DFT-LDA gives the WMoAl<sub>2</sub>(110) surface (No. 99) (4.6 Å thick) (remark: doubtful: it includes the strain energy of another functional's geometry) a surface energy of 2.0 J/m2. DFT (PBEsol) gives the Ni<sub>2</sub>Se<sub>3</sub>(10-11) surface (No. 167) (5.0 Å thick) a surface energy of 0.6 J/m2. PET-OMat-S+D3(BJ) (machine-learned potential) predicts that the Cd<sub>4</sub>HgS<sub>4</sub>Te(100) surface (No. 44) (8.5 Å thick) has a surface energy of 0.4 J/m2. DFT (PBEsol) gives the Sr<sub>2</sub>Cu<sub>2</sub>ZnO<sub>2</sub>S<sub>2</sub>(100) surface (No. 139) (7.9 Å thick) a surface energy of 0.8 J/m2. r²SCAN+rVV10 predicts that the La<sub>6</sub>Co<sub>2</sub>Pd(11-20) surface (No. 162) (10.4 Å thick) has a surface energy of 0.9 J/m2. DFT (PBEsol) gives the NaBTiO<sub>4</sub>(100) surface (No. 82) (4.9 Å thick) a surface energy of 0.5 J/m2. WC gives the Pd<sub>2</sub>Sn<sub>3</sub>(0001) surface (No. 194) (13.0 Å thick) (remark: doubtful: it includes the strain energy of another functional's geometry) a surface energy of 1.0 J/m2. DFT (PBEsol) gives the (100) surface of AgCuAl2Se4 (I-42m) (8.4 Å film) a surface energy of 1.0 J/m2.